Q: What does HSE06 give for Cu1 Ta3 (#123)?
A: The calculated band gap is 0.00 eV.

Q: What does N12 give for Ba1 F1 Na1 Te1 (#129)?
A: The calculated band gap is 2.46 eV.

Q: What does RS-DDH give for Mg2 O4 Ti1 (#12) (constrained to the Mg2HfO4 lattice)?
A: The calculated band gap is 4.83 eV.

Q: What does revM06 give for Ga2 In1 P3 (#36)?
A: The calculated band gap is 3.40 eV.

Q: What does OFR2 give for Ba2 Cu1 N2 (#139) (constrained to the Ca2CuN2 lattice)?
A: The calculated band gap is 0.00 eV.

Task: estimate the MN12-SX result for Ca3Ga2As4 (C2/c).
Answer: calculated band gap 1.40 eV

Task: estimate the HSE06+D3(BJ) result for O8 Se3 Te1 (#6).
Answer: calculated band gap 4.85 eV

Q: What does HLE17 give for F4 Hg1 Sr1 (#129) (superlattice with a 2 + 2 repeat)?
A: The calculated band gap is 3.32 eV.

Task: estimate the mBEEF result for CrB-type YGe.
Answer: calculated band gap 0.00 eV
In experiments on it, the band gap is 0 eV (metallic, no gap).

Task: estimate the B3PW91 result for rock salt SrS (#225).
Answer: calculated band gap 3.86 eV
Experimentally, it has a band gap of 4.3 eV (face-centred cubic).

Q: What does HSE06 give for Sr2AgGa3 (Pmm2)?
A: The calculated band gap is 0.00 eV.

Task: estimate the LAK result for chalcopyrite LiInTe2 (#122).
Answer: calculated band gap 2.16 eV
When it is measured, the band gap is 1.5 eV (tetragonal, direct).

Task: estimate the evGW0@r2SCAN result for Zn8SeTe7 (P-42m).
Answer: calculated band gap 2.55 eV

Q: What does r²SCAN give for Al2 Pt2 Rh1 (#164)?
A: The calculated band gap is 0.00 eV.

Task: estimate the HSE06 result for K1 Rb1 Sn1 Zn1 (#11).
Answer: calculated band gap 0.67 eV

Task: estimate the HSEsol result for LuCuIn3 (I4mm).
Answer: calculated band gap 0.00 eV